Simulation summary

* bare W(110) versus β-Si3N4(0001) with 6.0 OH and 6.0 NH per nm², initial uptake of tetrakis(dimethylamido)hafnium after the inhibitor (dimethylamino)trimethylsilane (100 Pa; a layer with a one-molecule gap in each cell wherever it stays), precursor at 10 Pa: transition-state theory on rev-vdW-DF2//r2SCAN+rVV10 (no better than guessing on published processes) (remark: this method missed its lab check on sticking probabilities; first steps on ideal surfaces, not a film's selectivity; the slab has a lower form; this approach missed its lab check on selectivity; uptake on W(110) may be too high; uptake on hydroxylated Si3N4 is rough) log10 of the uptake rate on W(110) over that on hydroxylated Si3N4 (150 °C) 0.0, log10 of the uptake rate on W(110) over that on hydroxylated Si3N4 (250 °C) 0.0, log10 of the uptake rate on W(110) over that on hydroxylated Si3N4 (350 °C) 0.0
* pre-reaction complex of the gas-phase protolysis Al(C2H5)3 + N2H4 → Al(NH2NH)(C2H5)2 + C2H6, singlet: PBE0-D3(BJ)//ωB97X-D3(BJ) (remark: not checked against measurements) enthalpy at 298 K relative to the separated reactants -106.5 kJ/mol
* gallium(III) nitride (GaN), point defect Co_Ga, in its lowest form at each charge: DD-r2SCAN (remark: not checked against measurements) relaxation volume (charge +1, Fermi level at the valence band top) 0.0 Å³, relaxation volume (charge +1, Fermi level at the conduction band bottom) 6.0 Å³, slope of the formation energy with tensile biaxial strain in the (001) plane (charge +1, Fermi level at the valence band top) -29 meV/%, slope of the formation energy with tensile strain under uniaxial stress along [100] (charge +1, Fermi level at the valence band top) -10 meV/%
* Si–N bond cleavage by aqueous OH⁻ in the silicon nitride cluster model Si(OH)3-NHSiF3, 3 further explicit waters, etchant at 1 mol/L, associative path: ωB97M-V/C-PCM//B3LYP-D4 (remark: this method missed its lab check) Gibbs energy of the product complex relative to the separated reactants (25 °C) -43.4 kJ/mol
* reaction Ni(iPr-amd)2* → Ni(CH3CH(CH2)NC(CH3)NCH(CH3)CH3)(iPr-amd)* + H* on Al/Ni-terminated NiAl(110) precovered with 21.9 Ni per nm², 1.64 nm² cell, iPr-amd: N,N'-diisopropylacetamidinate: harmonic transition-state theory on optB88-vdW//rev-vdW-DF2 (remark: the same calculation in rev-vdW-DF2 missed its lab check on clean surfaces' barriers; the barrier may be far too high, as the path may not begin at the reactant's lowest pose; may be too fast, as any rise to the separated fragments isn't counted) log10 of the forward rate constant in s⁻¹ (200 °C) 3.1, log10 of the forward rate constant in s⁻¹ (300 °C) 4.6, log10 of the forward rate constant in s⁻¹ (400 °C) 5.7, log10 of the reaction probability per collision from the gas (300 °C) 0.0
* gaseous VOBr⁺, doublet, cation of: bromooxovanadium: ωB97X-D3(BJ) Hirshfeld charge on the V atom 1.03 e, Hirshfeld charge on the O atom -0.14 e, Hirshfeld charge on the Br atom 0.11 e, Hirshfeld spin population on the V atom 1.12, Hirshfeld spin population on the O atom -0.11, Hirshfeld spin population on the Br atom -0.01
* MoI adsorbed on Si-precovered Mo(110) with 14.3 Si atoms per nm², 1.12 nm² cell: RPBE//rev-vdW-DF2 (remark: the same calculation in rev-vdW-DF2 missed its lab check on clean surfaces; the surface itself rearranges; an adsorbed state may be short-lived) formation energy (against Mo(s), HI(g) and H2(g)) -1.06 eV, change in adsorption energy from the clean surface (positive if weaker) -0.09 eV
* bare Ru(0001), dichlorobis(cyclopentadienyl)hafnium adsorbed on a full inhibitor layer of (dimethylamino)trimethylsilane (bound by SiMe3(NMe2) → SiC5H14N* + ½ H2; 1.9 per nm²), less one molecule per cell,, 1.57 nm² cell: transition-state theory on optB88-vdW//r2SCAN+rVV10 (remark: not checked against measurements; with estimated vibrations) Arrhenius activation energy of molecular desorption (250 °C) 1.56 eV, log10 of the rate constant of molecular desorption in s⁻¹ (150 °C) 0.5, log10 of the rate constant of molecular desorption in s⁻¹ (250 °C) 4.1, log10 of the rate constant of molecular desorption in s⁻¹ (350 °C) 6.5